Calculated properties

compound & space group & system & theory & result \\
\hline
In3As2Sb & P-3m1 & neutral As-on-In antisite (next to 6 As), 24-atom cell, from the pure elements & PET-MAD-S 1.6 (machine-learned potential) & formation energy 0.91 eV \\
RbTl2InBr4 & P2/m & Pb substituting for Tl (site 1 of 2), 1 in 8 & HSE06 & theoretical widest gap near the Fermi level 2.405 eV; theoretical gap between filled and empty levels 0.000 eV \\
trigonal Ti$_{2}$CeO$_{6}$ & #162 & (11$\bar{2}$0) slab, film thickness 5.1 Å & r2SCAN+rVV10 & surface energy 1.14 J/m² \\
purple plague (AuAl2) & Fm-3m & V substituting for Au, 1 in 8 & r2SCAN & lattice constant a 6.023 Å; mean distance from the doped site to its 8 nearest neighbours 2.552 Å; change in volume per atom 0.781 % \\